Calculated properties

(110)-oriented cubic Co1 Ru1 Sc2 surface (space group Fm3̄m), 6.6 Å thick layer by r²SCAN => average distance from each atom to its closest neighbor 2.671 Å, film thickness t from the outermost nuclear positions 4.464 Å, min. internuclear distance 2.591 Å
AgGeSiP3 (space group Cm) by MS-B86bl (remark: doubtful: it includes the strain energy of another functional's geometry) => ΔHf -0.04 eV per atom
Ba2TiRuO6 (space group P4/mmm), neutral O vacancy (next to 1 Ru and 1 Ti), 40-atom cell by r²SCAN-L => mean density of states in a window of roughly ±0.4 eV centred on EF 0.392 states/eV per atom
SrCu4As2 (space group P42/mnm), Mg substituting for Cu, 1 in 16 by r²SCAN+D3(BJ) => mean density of states in a window of roughly ±0.4 eV centred on EF 0.215 states/eV per atom
(112̄0)-oriented rhombohedral Al2 La1 Mg1 Pt4 surface (space group R3̄m), 8.6 Å thick layer by PBEsol => surface energy 1.45 J/m2
low-temperature orthorhombic lanthanum copper oxide, S replacing O (6-fold site), substituted fraction x = 1/16 by r²SCAN+D3(BJ) => mean density of states in a window of roughly ±0.4 eV centred on EF 0.134 states/eV per atom
(110)-oriented cubic Fe1 Ir1 Ti2 surface (space group Fm3̄m), 8.5 Å thick layer by SevenNet-0 (machine-learned potential) => surface energy 1.54 J/m2
MgPd5Ag4 (space group P4/mmm), (110) surface, 8.9 Å film by r²SCAN+SOC => electron work function 4.59 eV
MgSc2Hf (space group R-3m), neutral Sc-on-Hf antisite, 36-atom cell by r²SCAN => mean density of states in a window of roughly ±0.4 eV centred on EF 1.128 states/eV per atom
GaAl3PSb3 (space group R3m), (11-20) surface, 8.5 Å film by LDA (remark: doubtful: it includes the strain energy of another functional's geometry) => surface energy 0.65 J/m2
monoclinic Ag2 Al9 Fe1 Ti4 (space group Cm), pair in the close arrangement by EAM (force field) => E_int of the pair (< 0 for attraction) 0.178 eV
hexagonal-diamond Ge (space group P63/mmc), Cu substituting for Ge, 1 in 48 by LDA (remark: doubtful: it includes the strain energy of another functional's geometry) => substitutional energy 1.30 eV